Ca3Fe2PbO9 (space group P-3m1) by PET-OMat-S (machine-learned potential) (remark: doubtful: it relaxed to a cell whose proportions differ from the given one's by over 8%) => lowest zone-center optical phonon frequency (negative if imaginary) -197.3 cm-1
Cu2CdGeSe3Te (space group Cm) by DFT (r2SCAN) (remark: doubtful: the gap is so narrow that the bands may be crossed or inverted) => calculated direct gap Eg,dir 0.116 eV
TaV3Ge2C2 (space group P3m1) by HISS => near-Fermi-level density of states (DOS, window half-width ≈ 0.2 eV) 0.282 states/eV per atom
Sr2LuFeO6 (space group Fm-3m) by vdW-DF-cx (remark: not the ground state) => magnetization M 0.30 μB/atom
CSi3 (space group P-3m1) by DFT-PBEsol => near-Fermi-level density of states (DOS, window half-width ≈ 0.2 eV) 0.210 states/eV per atom
TaNb6Pd (space group Pm-3) by MACE-MPA-0 (machine-learned potential) => lowest zone-center optical phonon frequency (negative if imaginary) 84.95 cm-1
In2AlGaSbAs3 (space group Cm) by r2SCAN+SOC (remark: doubtful: the gap is so narrow that the bands may be crossed or inverted) => calculated E_gap 0.10 eV
TiVNi2Si4 (space group P4/mmm) by DFT (r2SCAN) => magnetization M 0.14 μB/atom
TiPtO4 (space group I41md), on the lattice of SnPtO4 by DD-r2SCANH => calculated direct gap Eg,dir 1.899 eV
Hf3PtS7Te (space group R3m) by MACE-MPA-0 (machine-learned potential) => elastic constant C44 20.41 GPa, νH 0.293, longitudinal acoustic velocity (polycrystalline average) 3.362 km/s, polycrystalline shear wave velocity 1.820 km/s, θD from the mean sound velocity 212.2 K
PtRh2Zn (space group Cmmm) by MACE-MPA-0 (machine-learned potential) => ΔEf -0.21 eV atom⁻¹
HgIn2PbBr4 (space group C2/m) by evGW0@r2SCAN => calculated direct gap Eg,dir 2.573 eV